Computed values

crystal; space group; functional; splitting of the top two valence bands [eV]
Ba3Al10GeO20; C2/m; r2SCAN meta-GGA; 0.04
TlPrMo2O8; P4/nnc, No. 126; r2SCAN meta-GGA; 0.00
C14H12N2O; P-1, No. 2; r²SCAN+rVV10; 0.27
CdGaSbSe; R3m, No. 160; r²SCAN+rVV10; 0.00
CsAt2F; P4/mmm; r²SCAN+rVV10; 0.84
NaBrCl3; P1, No. 1; r²SCAN+rVV10; 0.19
orthorhombic mercury oxide; -; r²SCAN+rVV10; 0.00
YScN2; P4/mmm, No. 123; r2SCAN meta-GGA; 0.00
Rb2SiOSe2; C2/m; r²SCAN+rVV10; 0.01
CsLiZrS3; Cmcm; r2SCAN meta-GGA; 0.00
PbEr2Se4; Pnma, No. 62; r²SCAN+rVV10; 0.06
CsY(SeO4)2; P-3, No. 147; r2SCAN meta-GGA; 0.00
La2NCl2F; Ibam, No. 72; r2SCAN meta-GGA; 0.04
C4H11NO2; P21/c, No. 14; r²SCAN+rVV10; 0.07
CuAu-ordered Ga2SbAs; -; r²SCAN+rVV10; 0.00
Cs2LaTbS4; P2/m, No. 10; r²SCAN+rVV10; 0.00